Calculated properties

Compound  System  Theory  Remark  Lowest principal static dielectric constant  Intermediate principal static dielectric constant  Highest principal value of the static permittivity tensor
Al-doped anatase TiO₂ with 4 Al substituting for Ti and 2 oxygen vacancies per 12 formula units  one quasirandom arrangement, sp. gr. P1, ideal anatase axes labeled so that a ≤ b, monodomain at T = 0 K, cell parameters fixed at zero-stress values  r²SCAN+rVV10 with PBEsol's Born charges and ε∞  this method missed its lab check  12.8  14.5  17.6
Ga-doped rutile TiO₂ with 4 Ga replacing Ti and 2 O vacancies per 8 formula units  lowest-energy configuration found, relaxed to zero stress, space group P1, ideal rutile axes with a ≤ b, single domain at 0 K and constant strain  LDA  the same calculation in r2SCAN+rVV10 missed its lab check; the rutile cell is probably only metastable; undoped rutile TiO2 comes out much too soft  21.3  25.8  36.2